{"compound": "monoclinic Mo3ZrC2N2", "space_group": "No. 12", "system": "C_N^{×} defect, supercell size: 32 atoms, reference: pure elements", "method": "DFT (r2SCAN)", "formation enthalpy [eV]": 1.77}
{"compound": "tetragonal MgHgGePbP4", "space_group": "No. 82", "method": "DFT-PBEsol", "elastic modulus C44 [GPa]": 38.16, "highest Gamma-point phonon wavenumber of the calculated cell [cm^-1]": 362.0, "mixing enthalpy with respect to I-4 Hg2GePbP4 and I-4 Mg2GePbP4 [meV per atom]": -0.331, "Poisson's ratio νH in the Hill approximation": 0.308, "longitudinal sound speed in the polycrystalline material [km s⁻¹]": 4.303, "transverse acoustic velocity vT in polycrystalline form [km s⁻¹]": 2.265}
{"compound": "tetragonal Ga4Pt4Ca3", "space_group": "No. 121", "system": "V_Ca^{×} defect (site 2 of 2), supercell size: 33 atoms, reference: pure elements", "method": "vdW-DF", "remark": "doubtful: it includes the strain energy of another functional's geometry", "formation enthalpy [eV]": 2.02}
{"compound": "rhombohedral Zn5S2SeTe2", "space_group": "No. 160", "system": "V_S^{×} defect (site 2 of 2), 40-atom host supercell", "method": "hybrid DFT (HSE06)", "calculated largest spacing between adjacent energy levels near the Fermi level [eV]": 0.922, "calculated gap between the highest occupied and lowest unoccupied levels [eV]": 0.922}